DFT results

SrB2P2O9 in C2 by r2SCAN meta-GGA → ΔH_f -2.68 eV/atom